Calculated properties

Compound  Space group  Method  Direct absorption onset at α = 1 μm⁻¹ [eV]  Calculated E_onset − Eg [eV]  Direct absorption onset at α = 10 μm⁻¹ [eV]  α at 589 nm (direct transitions only) [per μm]  Theoretical maximum power conversion efficiency of a 0.5 μm thick solar cell from direct absorption [%]
AuPClF3  Pnma  r2SCAN+rVV10 shifted to the HSE06 gap  4.56  0.36  4.65  0.00  0.0
orthorhombic Li₄CaB₁₀O₂₀H₄  Pnc2  r2SCAN shifted to the HSE06 gap  7.41  0.56  8.83  0.00  0.0
hexagonal TiMn₂Ba₃O₉  P6₃/mmc  r2SCAN+U shifted to the HSE06 gap  3.71  0.16  3.79  0.00  0.6
orthorhombic RbIO₃  Pmn2₁  r2SCAN shifted to the HSE06 gap  3.88  0.04  4.50  0.00  0.1